DFT results

Within r2SCAN+U shifted to the HSE06 gap, Ba₅Fe₃W₂O₁₅ [C2/m, #12] is found to have a calculated absorption onset energy minus bandgap of 0.40 eV, a photon energy hν at the 10 per micron onset of direct absorption of 3.48 eV, a direct optical absorption coefficient α at λ = 589 nm of 0.019 per μm and an ideal solar cell efficiency for a 0.5 μm thick absorber with direct absorption only of 13.0 %.

Li₂PbGeSe₄ [Cm, #8] was studied in r2SCAN shifted to the HSE06 gap+SOC, where its calculated absorption onset energy minus bandgap equals 0.18 eV, its photon energy hν at the 10 per micron onset of direct absorption equals 2.53 eV, its direct optical absorption coefficient α at λ = 589 nm equals 3.1 per μm and its ideal solar cell efficiency for a 0.5 μm thick absorber with direct absorption only equals 19.6 %.

KNaRuCl₆ [P3̄1c, #163] was studied in r2SCAN+rVV10 shifted to the HSE06 gap, where its calculated absorption onset energy minus bandgap equals 0.03 eV, its photon energy hν at the 10 per micron onset of direct absorption equals 1.96 eV, its direct optical absorption coefficient α at λ = 589 nm equals 0.12 per μm and its ideal solar cell efficiency for a 0.5 μm thick absorber with direct absorption only equals 12.1 %.

Within r2SCAN+rVV10 shifted to the HSE06 gap, K₃Sc₂AlSe₆ [C2/m, #12] is found to have a calculated absorption onset energy minus bandgap of 0.46 eV, a photon energy hν at the 10 per micron onset of direct absorption of 3.08 eV, a direct optical absorption coefficient α at λ = 589 nm of 0.00 per μm and an ideal solar cell efficiency for a 0.5 μm thick absorber with direct absorption only of 7.2 %.

Nb2Fe2BiSb [Pm] was studied in r2SCAN shifted to the HSE06 gap, where its calculated absorption onset energy minus bandgap equals 0.76 eV, its photon energy hν at the 10 per micron onset of direct absorption equals 2.28 eV, its direct optical absorption coefficient α at λ = 589 nm equals 1.9 per μm and its ideal solar cell efficiency for a 0.5 μm thick absorber with direct absorption only equals 12.8 %.

TeSe3O [P1] was studied in r2SCAN+rVV10 shifted to the HSE06 gap, where its calculated absorption onset energy minus bandgap equals 0.08 eV, its photon energy hν at the 10 per micron onset of direct absorption equals 2.37 eV, its direct optical absorption coefficient α at λ = 589 nm equals 0.98 per μm and its ideal solar cell efficiency for a 0.5 μm thick absorber with direct absorption only equals 19.4 %.

Within r2SCAN+rVV10 shifted to the HSE06 gap, PbCPH₆Br₃ [Pm, #6] is found to have a calculated absorption onset energy minus bandgap of 0.10 eV, a photon energy hν at the 10 per micron onset of direct absorption of 3.21 eV, a direct optical absorption coefficient α at λ = 589 nm of 0.00 per μm and an ideal solar cell efficiency for a 0.5 μm thick absorber with direct absorption only of 11.4 %.

As2Te2S [R-3m] was studied in r2SCAN+rVV10 shifted to the HSE06 gap, where its calculated absorption onset energy minus bandgap equals 0.17 eV, its photon energy hν at the 10 per micron onset of direct absorption equals 1.42 eV, its direct optical absorption coefficient α at λ = 589 nm equals 77 per μm and its ideal solar cell efficiency for a 0.5 μm thick absorber with direct absorption only equals 27.5 %.

Within r2SCAN+U+rVV10 shifted to the HSE06 gap, FeRe₂O₈ [C2/m, #12] is found to have a calculated absorption onset energy minus bandgap of 0.47 eV, a photon energy hν at the 10 per micron onset of direct absorption of 2.65 eV, a direct optical absorption coefficient α at λ = 589 nm of 0.00 per μm and an ideal solar cell efficiency for a 0.5 μm thick absorber with direct absorption only of 10.1 %.

Within r2SCAN+U shifted to the HSE06 gap, CrTiV₂O₆ [R3, #146] is found to have a calculated absorption onset energy minus bandgap of 0.21 eV, a photon energy hν at the 10 per micron onset of direct absorption of 1.65 eV, a direct optical absorption coefficient α at λ = 589 nm of 6.1 per μm and an ideal solar cell efficiency for a 0.5 μm thick absorber with direct absorption only of 25.2 %.

Within r2SCAN shifted to the HSE06 gap, AgGaCr₂O₈·2H₂O [P1̄, #2] is found to have a calculated absorption onset energy minus bandgap of 0.14 eV, a photon energy hν at the 10 per micron onset of direct absorption of 2.98 eV, a direct optical absorption coefficient α at λ = 589 nm of 0.00 per μm and an ideal solar cell efficiency for a 0.5 μm thick absorber with direct absorption only of 6.7 %.

Sr2Ag2SeSF2 [P4mm] was studied in r2SCAN shifted to the HSE06 gap, where its calculated absorption onset energy minus bandgap equals 0.03 eV, its photon energy hν at the 10 per micron onset of direct absorption equals 3.79 eV, its direct optical absorption coefficient α at λ = 589 nm equals 0.00 per μm and its ideal solar cell efficiency for a 0.5 μm thick absorber with direct absorption only equals 18.1 %.